DFT results

At the PBEsol (partly with r2SCAN force constants) + T-matrix and Boltzmann transport level, a Cd substitutional on In (CdIn) in bixbyite indium(III) oxide (In(C2) site, q = -1, without phonon-carrier scattering) (remark: the same calculation in r2SCAN missed its lab check on dopants that give free carriers; the defect's scattering is probably a little low) shows a κ_ph (T = 300 K, n_def = 1 × 10¹⁷ cm⁻³) of 12.8 W/m·K, a κ_lat(300 K) at a defect concentration of 1×10¹⁸ cm⁻³ of 12.8 W/m·K, a lattice thermal conductivity κ_l (300 K, 1e19 defects/cm³) of 12.7 W/m·K, a phonon thermal conductivity at 300 K and a defect density of 1 × 10²⁰ cm⁻³ of 12.3 W/m·K and a lattice thermal conductivity (LTC) with 1 × 10^21 defects/cm^3 at T = 300 K of 10.1 W/m·K.
According to r2SCAN, Mo on one Ru site paired with F displaced from the center of a second, vacant Ru site in Ru (P63/mmc) (96-site supercell, 3.20 Å apart, on lattice sites 2.65 Å apart, sharing no host neighbours, F beside 3 Ru) (remark: this method missed its lab check on indium's pairs in Cu and Ag; may include binding to the vacancy beside F; the interaction reaches far, so further shells and periodic images may matter) has an E_b (positive if bound) of 0.011 eV.
According to LDA on rescaled PBEsol geometries, the (0 1 -1 10) surface plane of cobalt (P6_3/mmc) (unreconstructed (0001) vicinal) (remark: not checked against measurements) has a surface energy γ of 3.03 J/m2.
At the HSE06 level, a missing Si atom close to the HfO2/Si(001) heterointerface (4.6 Å into the Si from interface 2, the lower (001) face of Si against HfO2, at a site bonded to 4 Si, Fermi level at the VBM of Si, against Si) (remark: one site in one model; the defect moves or rebonds away from this site; not converged with the cell's size; not checked against measurements) shows a formation energy, charge state -2 of 5.33 eV.
At the rev-vdW-DF2 level, an ordered monolayer of the amine C12H27N (R-NH2 → RNH2*, R = dodecyl) on bare AlN(10-10) (2.59 molecules per nm², 2 per cell) (remark: protons moved, so the layer isn't quite the equation's product) shows a number of gauche defects in the chains of 0 per cell, an average number of bonds formed with the substrate of 1.5 per molecule and an avg. bond length, adsorbate N to substrate Al of 1.99 Å.
At the ωB97M-V/SMD//B3LYP-D4 with 12 explicit outer waters level, aqueous [Zr(C3H4O3)(H2O)6]²⁺ (square antiprismatic, singlet, ligand bound by 1 alcohol O and 1 carboxyl O; ligand, in any protonation state: L-lactate) shows a summed IAO partial charge of the outer waters of 0.65 e.
According to r2SCAN+rVV10//rev-vdW-DF2, the reaction Ir(C2H4)2(acac)* → Ir(CH3C(O)CC(CH3)O)(C2H4)2* + H* on Ir(111) precovered with 7.4 Si per nm² (1.61 nm² cell, acac: acetylacetonate) (remark: the same calculation in rev-vdW-DF2 missed its lab check on clean surfaces' barriers; the clean surface's value is doubtful) has a change in apparent activation energy relative to the clean surface, both measured from the gas phase of -0.11 eV.
At the PBEsol on r2SCAN+rVV10 geometries level, a shorted capacitor of polar (Pca21) Hf0.5Zr0.5O2 (001) between W(110) electrodes (8 cation planes thick, ordered alloy, bcc W strained to fit the film, abrupt single-domain model, polarization counted from cubic fluorite, with Nb in place of the metal of the electrode's first plane at its top interface, polarized away from the top interface) (remark: the same calculation in HSE06 missed its lab check) shows an electron barrier Φ_e at the interface with negative bound polarization charge of 0.95 eV, an electron Schottky barrier height with polarization pointing toward the interface of 1.75 eV, a hole barrier Φ_h at the interface with negative bound polarization charge of 3.11 eV and a hole barrier height for polarization directed toward the interface of 2.31 eV.
According to TASK, a near-interface V_Ga at HfO2/GaAs(110) (7.1 Å into the GaAs from interface 2, lower (110) GaAs surface against HfO2, 4 As nearest neighbours) (remark: one site in one model; the defect moves or rebonds away from this site; the same calculation in HSE06 missed its lab check) has a trap energy E_T − E_V for the +1/-2 transition, with respect to the GaAs valence band of 0.25 eV.
According to PBEsol on HSE06 geometries, a Hf substitutional on Al neighboring an O interstitial (Hf_{Al}–O_{i}) in alpha-aluminum oxide (charge 0, spin 1/2, about C1 symmetry, nucleus: Al with 6 O at 1.84 to 2.00 Å, 1.84 Å from the atom with the most spin) (remark: this charge is never the stable one; the isotropic part lacks core polarization) has an isotropic component of the aluminum-27 hyperfine interaction of -11.6 MHz and an axial part b of the aluminum-27 hyperfine interaction (A∥ = A_iso + 2b) of 1.02 MHz.
According to LAK + Landauer transport, Al-for-Co substitution at the Σ9 (221)[1-10] STGB of fluorite-structured CoSi2 (areal solute density 0.79 atoms/nm²) (remark: the same calculation in r2SCAN missed its lab check on pure metals' clean boundaries; may not be converged) has a segregation-induced change in GB specific resistance of -0.2 fΩ m², a specific resistance of 1.85 fΩ m², a mean electron reflection probability of 59.9 % and a Landauer–Büttiker conductance per unit area of 0.3235 ×10¹⁵ S/m².
At the RPBE//r2SCAN+rVV10 level, tetragonal SrTiO3(001) with SrO termination, initially bare, after exchange of 2.5 O/nm², each for 2 F (1.21 nm^2 surface supercell) shows a ΔV_vac relative to the unmodified surface, referenced to the bulk-like potential in the slab interior of 1.84 eV.
At the LDA level, a bilayer of GaSe-type Ga2SeTe (Te-Ga-Ga-Se from the bottom) on SnSe2 in AbC AbbA stacking (sites lettered from the bottom, anions in capitals, strained to a common lattice) (remark: not checked against measurements; rough, as the gap is nearly or fully closed) shows a vdW gap d_vdW (atomic plane to atomic plane) of 2.987 Å, an electrostatic potential offset between vacuum plateaus (top minus bottom) of 117.3 mV, an interlayer shear mode of rigid layers of 18.3 cm^-1 and an interlayer breathing mode frequency in the rigid-layer approximation of 25.9 cm^-1.
At the HSE06 level, a Ru substitutional on Zr (RuZr) in monoclinic zirconium dioxide (P2_1/c) (charge +2, spin 1, about C1 symmetry, nucleus: O with 1 Ru at 1.99 Å and 2 Zr at 2.12 to 2.13 Å, 1.99 Å from the atom with the most spin) (remark: the ground state is unsure) shows an oxygen-17 hyperfine interaction tensor eigenvalue closest to zero of 1.80 MHz, a ¹⁷O principal hyperfine coupling constant (middle by magnitude) of -2.30 MHz, a principal component of A(¹⁷O) with the largest absolute value of -12.8 MHz and a core-polarisation term of the isotropic ¹⁷O HFCC of 2.11 MHz.
At the RPBE on r2SCAN geometries level, Ge on Ni's site in amorphous Ni50Zr50 (mean over sites) (remark: the same calculation in r2SCAN missed its lab check; a learned potential made the glass; only 2 sites gave a value; sites were chosen for an easy hop of the host's atom) shows a Q − Q_self for the vacancy hop, with Ni as the self-diffusing atom (barrier difference less binding) of 0.07 eV.
According to r2SCAN, a Be substitutional on Ga neighboring an O substitutional on N (BeGa–ON) in gallium nitride (charge 0, atom: Ga with 3 N at 1.92 to 1.94 Å and 1 O at 1.95 Å, 2.0 Å from the defect) has a ground-state Bader charge of Ga of 1.66 e and a defect-induced change in the Bader charge on gallium of 0.05 e.
According to r2SCAN, an O atom (bonded to 2 Ga and 1 Zn; 2.78 Å from the defect) at interstitial H (charge -1; as H on metal; nearest metals Ga at 1.6 Å, Zn at 1.7 Å, Zn at 2.8 Å, Ga at 3.1 Å and Zn at 3.4 Å) in amorphous Ga-Zn-O with Ga:Zn = 1:2 (remark: not checked against measurements; a learned potential made the glass; usually not the lowest form at this charge; includes a lasting rearrangement of the glass; without the cell's charged background, about 0.2 eV higher per unit of positive charge; with the core hole its sign may differ) has a ΔE_B(O 1s, initial state) with respect to the pristine-film O average of 0.34 eV and a ΔE_B(O 1s, initial state) with respect to the same site in the defect-free cell of 0.34 eV.
At the r2SCAN level, the Σ = 5 (310) symmetric tilt boundary about [001] in fcc copper decorated with substitutional chlorine (40-site bicrystal (narrowest width 3.6 Å, GBs 12 Å apart) with one Cl per 0.20 nm² of GB, stretched normal to the GB plane at 0 K with the lateral cell vectors frozen) (remark: not checked against measurements; the boundary with Cl rearranged before its highest stress) shows a segregation-induced change in ideal GB tensile strength relative to the clean GB of -50.0 %.
According to HSE06 on r2SCAN geometries, an O atom (bonded to 3 Ga; 2.82 Å from the defect) at an O vacancy holding one H (charge -1; as H on metal; the missing O was bonded to 3 Ga; nearest metals Ga at 1.9 Å, Ga at 2.1 Å, Ga at 2.2 Å, Ga at 3.2 Å and Ga at 3.3 Å) in amorphous In-Ga-O with In:Ga = 1:5 (remark: such values missed their lab check; a learned potential made the glass; metals trap two of the electrons, and in HSE06 such forms are almost never as stable as charge +1) has a NQCC C_Q for ¹⁷O of 4.98 MHz.
According to ωB97M-V without VV10//ωB97X-D3(BJ), gaseous IrCp(vtms) (name: (cyclopentadienyl)(vinyltrimethylsilane)iridium) has a magnitude of the dipole moment of 1.57 D.
According to HSE06 ΔSCF on r2SCAN+rVV10 geometries, a Cl atom (bonded to Ti, and to Ti of the surface; one of 3 alike) of intact adsorbed TiCl4 on bare TiO2 anatase (101) surface (adsorbate coverage of 0.86 per nm²) (remark: its lab check passed, but had no case like this) has a Cl 2p3/2 binding energy (referenced to the vacuum level of the adsorbate-free surface, calibrated to one measured line) of 203.77 eV.
At the r2SCAN level, an Al substitutional on Ge neighboring a P substitutional on Ge (AlGe–PGe) in alpha-quartz germania (charge 0, C1 symmetry, atom: the defect's P, with 4 O as neighbours) shows an Einstein wavenumber ν̃_E in the stiffest direction with the remaining atoms held fixed of 809 cm^-1, an Einstein-oscillator wavenumber ν̃_E for one atom vibrating along its second-stiffest axis in an otherwise rigid lattice of 713 cm^-1 and an Einstein wavenumber along the softest principal axis (all other atoms fixed) of 701 cm^-1.
According to r2SCAN, a freestanding 1.24-nm-thick (010)-oriented thin film of titanium disilicide (Fddd) (a the shortest and c the longest lattice parameter, 18-atomic-layer film, Si-terminated top and bottom by a cut 0.72 Å above the next Ti layer, H coverage of 4.9 atoms/nm² as an ordered layer on the top face, temperature 300 K, transport direction [100], partitioned by atomic-sphere projection) has a layer-resolved ballistic conductance fraction (layer 12 from the top, Si plane) of 1.5 %, a layer-resolved ballistic conductance fraction (layer 13 from the top, Si plane) of 1.4 %, a layer-resolved ballistic conductance fraction (layer 14 from the top, Ti plane) of 13.0 %, a layer-resolved ballistic conductance fraction (layer 15 from the top, Si plane) of 1.4 %, a layer-resolved ballistic conductance fraction (layer 16 from the top, Si plane) of 1.6 % and a layer-resolved ballistic conductance fraction (layer 17 from the top, Ti plane) of 16.9 %.
At the r2SCAN+rVV10//rev-vdW-DF2 level, CH3CHCH2(ads) → CH2CHCH2(ads) + H(ads) on Ni-terminated δ-Ni2Si(100) (axes b < a < c), Si-precovered at 13.4 nm⁻² (cell cross-section 1.05 nm^2) (remark: the same calculation in rev-vdW-DF2 missed its lab check on clean surfaces' barriers; the surface itself rearranges; the barrier may be too high, as the path starts above the reactants' lowest state) shows a reaction barrier measured from the adsorbed reactant of 1.43 eV and a reverse reaction barrier with respect to separately adsorbed products of 1.81 eV.